Simulation summary

When the aqueous cleavage of the Si-Si bond of SiH(SiH3)2-SiH3 (a cluster model of silicon) by HF2⁻ (no further explicit waters, etchant at 1 mol/L, direct path with no adduct) is calculated with B3LYP-D4/C-PCM (remark: this method missed its lab check; B3LYP-D4 and ωB97M-V disagree, so the saddle may be misplaced; a lower path may exist; with so few waters the barrier may be far off), the Gibbs free energy rise ΔG (25 °C, between the two barrier-defining points of ωB97M-V) is 114.4 kJ mol⁻¹.

When interstitial H near the interface of SiO2 on relaxed Si0.75Ge0.25(001) (0.2 Å into the Si0.75Ge0.25 from interface 1, bonded to 2 Si at charge +1, bonded to 1 Si at charge -1, Fermi level at the VBM of Si0.75Ge0.25, against H2 molecules) is calculated with HISS (remark: one site in one model; its depth differs with its charge; not checked against measurements), the defect formation energy in charge state -1 is 2.26 eV.